According to r2SCAN+SOC, CdPbSe2 (P4/mmm) has an average DOS within approximately ±0.4 eV of the Fermi level of 0.156 states/eV per atom and an E_mix (ref. PbSe and CdSe, both Fm-3m) of 60.51 meV per atom.